Simulation summary

Nb3 Sc4 Si4 V1 (I-42m, tetragonal) was studied in PBEsol (remark: doubtful: the cell and its end members may not have kept one structure), where its ΔH_mix relative to ScNbSi (P4/nmm) and ScVSi (P4/nmm) equals 7.167 meV atom⁻¹.